Task: estimate the DFT (r2SCAN) result for Ta on InAlP2(110).
Answer: interface energy -0.26 J/m²

Q: What does r²SCAN with HSE06 band edges give for an ErSi/diamond (111) stack (remark: this method failed its lab check; 4f levels left out)?
A: The electron barrier is 4.08 eV and the hole barrier is 1.21 eV.

Task: estimate the r²SCAN+rVV10 result for Fm-3m TaC(100) on I41/amd YSi2(001).
Answer: work of separation 1.43 J/m², shortest distance across 1.90 Å and contact potential -0.97 eV

Q: What does HSE06 + SOC give for In0.5625Ga0.4375As/InP on InP(110)?
A: The electron barrier from the first layer into the second is 0.320 eV, the hole barrier from the first layer into the second is 0.456 eV, the calculated first layer's gap is 0.608 eV and the calculated second layer's gap is 1.384 eV.

Task: estimate the r²SCAN+rVV10 result for a CuAl<sub>2</sub> (211) (I4/mcm)/AlSb (110) (F-43m) junction (remark: this method failed a lab check: work of separation).
Answer: work of separation 1.18 J/m²

Task: estimate the r²SCAN+rVV10 result for the Mo (110)/VB (111) (CrB structure) interface.
Answer: work of separation 5.28 J/m², work of adhesion (at most twice the metal's surface energy) 5.28 J/m², contact angle 56 degrees and spacing 1.72 Å

Task: estimate the r²SCAN+rVV10 result for P4/mmm NbRu(110) on I41/a SrAu2O4(112) (remark: this method failed a lab check: work of separation).
Answer: work of separation 5.67 J/m²

Task: estimate the r²SCAN+rVV10 result for P63mc GaN(10-10) on Pmn21 Cu2HgSiSe4(110).
Answer: work of separation 0.67 J/m², shortest distance across 1.97 Å and interface dipole 0.17 eV

Task: estimate the r²SCAN+rVV10 result for a NbN (10-10) (P-6m2)/CaTi<sub>2</sub>O<sub>4</sub> (001) (Cmcm) junction.
Answer: work of separation 2.42 J/m², shortest distance across 1.96 Å and contact potential 2.55 eV

Q: What does r²SCAN+rVV10 give for P21/c HfO2(10-1) on P21 Te2O5(001)?
A: The work of separation is 1.29 J/m², the shortest distance across is 1.94 Å and the interface dipole is -1.35 eV.

Q: What does r²SCAN with HSE06 band edges give for a crystalline Sc<sub>3</sub>Lu/HfO<sub>2</sub> gate stack, interfacial oxygen 7 nm⁻² (remark: a learned potential made the glass; doubtful)?
A: The hole barrier is 4.647 eV.

Task: estimate the r²SCAN+rVV10 result for Pa-3 CuS2(100) on P4/nmm BaHBr(001).
Answer: shortest distance across 3.22 Å and interface dipole -0.18 eV

Task: estimate the r²SCAN+rVV10 with HSE06 band edges result for Pca21 HfO2(100) on Pnna GeAsSe(001).
Answer: valence offset (film less substrate) -1.85 eV and conduction offset (film less substrate) 1.91 eV

Task: estimate the r²SCAN+rVV10 with HSE06 band edges result for CuSe<sub>2</sub> (010) (Pnnm) on a Cu<sub>2</sub>HgGeS<sub>4</sub> (110) (I-42m) substrate (remark: this method failed a lab check: a barrier's change between two metals on one substrate).
Answer: electron barrier 0.23 eV and hole barrier 0.85 eV

Task: estimate the r²SCAN with HSE06 band edges result for a TiAl<sub>3</sub>/Si (111) stack (remark: this method failed its lab check).
Answer: electron barrier 0.50 eV and hole barrier 0.62 eV

Task: estimate the r²SCAN with HSE06 band edges result for a Ru<sub>3</sub>Si/ZrO<sub>2</sub> gate stack (remark: a learned potential made the glass; doubtful).
Answer: hole barrier 3.496 eV

Task: estimate the r²SCAN with HSE06 band edges result for Mg2Cu on InP(001) (remark: this method failed its lab check).
Answer: electron barrier -0.07 eV and hole barrier 1.40 eV

Q: What does r²SCAN with HSE06 band edges give for a largely disordered Sr/Al<sub>2</sub>O<sub>3</sub> gate stack, interfacial oxygen 4.5 nm⁻² (remark: a learned potential made the glass; doubtful)?
A: The hole barrier is 5.349 eV.

Q: What does r²SCAN+rVV10 give for a CuInSe<sub>2</sub> (103) (I-42d)/CuInS<sub>2</sub> (103) (I-42d) junction, lattice match 3?
A: The work of separation is 1.64 J/m², the shortest distance across is 2.23 Å and the interface dipole is -0.28 eV.

Q: What does r²SCAN+rVV10 with HSE06 band edges give for a MoSi<sub>2</sub> (110) contact to ZrSe<sub>2</sub> monolayer (remark: this method failed a lab check: a barrier's change between two contacts, against spectra)?
A: The electron barrier is 0.304 eV and the hole barrier is 0.739 eV.

Task: estimate the r²SCAN+rVV10 with HSE06 band edges result for a MgPdF<sub>6</sub> (01-12) (R-3)/BAs (110) (F-43m) junction.
Answer: valence offset (film less substrate) -2.71 eV and conduction offset (film less substrate) -0.23 eV

Q: What does r²SCAN+rVV10 give for C2/m Al2O3(100) on P42/mnm IrO2(101) (remark: this method missed its lab check)?
A: The electronic permittivity of the film along the normal is 3.02.

Task: estimate the r²SCAN+rVV10 result for a LaCd (110) (Pm-3m)/Po (100) (Pm-3m) junction.
Answer: work of separation 1.97 J/m², shortest distance across 2.83 Å and contact potential -1.32 eV

Q: What does r²SCAN+rVV10 give for the Ag (111)/Ti<sub>2</sub>N (111) (anti-rutile structure) interface?
A: The work of separation is 2.09 J/m², the work of adhesion (at most twice the metal's surface energy) is 2.09 J/m², the contact angle is 46 degrees and the spacing is 2.40 Å.

Q: What does r²SCAN+rVV10 with HSE06 band edges give for ScS (100) (Fm-3m) on an Al<sub>2</sub>O<sub>3</sub> (100) (C2/m) substrate (remark: this method failed a lab check: a barrier's change between two metals on one substrate)?
A: The electron barrier is 1.30 eV and the hole barrier is 5.34 eV.

Task: estimate the DFT (r2SCAN) result for rhodium containing dissolved thallium at 500 kelvin.
Answer: free energy of segregation to grain boundaries -0.795 eV, segregation energy at the deepest site -1.139 eV and volume added per dissolved atom 7.262 Å³

Task: estimate the r²SCAN+rVV10 with HSE06 band edges result for a Cu<sub>2</sub>ZnSiTe<sub>4</sub> (110) (I-42m)/Ca<sub>3</sub>SnO (110) (Pm-3m) junction.
Answer: valence offset (film less substrate) -0.74 eV and conduction offset (film less substrate) -0.10 eV

Task: estimate the r²SCAN+rVV10 with HSE06 band edges result for monolayer MoSe2 on Cd(10-10) (remark: this method failed a lab check: a barrier's change between two contacts, against spectra).
Answer: electron barrier 0.531 eV and hole barrier 1.274 eV

Q: What does r²SCAN with hybrid band edges give for amorphous SmTaO4 on 4H-SiC (remark: a learned potential made the glass; this method failed a lab check: barrier for electrons; 4f levels left out)?
A: The electron barrier is 0.351 eV.

Task: estimate the r²SCAN+rVV10 with HSE06 band edges result for an AlInAs<sub>2</sub> (100) (P-4m2) [zincblende (110)]/BaTiO<sub>3</sub> (11-20) (R3m) junction.
Answer: valence offset (film less substrate) 3.50 eV and conduction offset (film less substrate) 1.23 eV

Task: estimate the r²SCAN with HSE06 band edges result for a ZrIr<sub>2</sub>/6H-SiC (000-1) stack (remark: this method failed its lab check).
Answer: electron barrier 1.02 eV and hole barrier 1.89 eV

Task: estimate the r²SCAN+rVV10 with HSE06 band edges result for a Ti (10-11) contact to PdSe<sub>2</sub> monolayer (remark: the sheet didn't stay whole; this method failed a lab check: a barrier's change between two contacts, against spectra).
Answer: electron barrier 1.164 eV and hole barrier 1.081 eV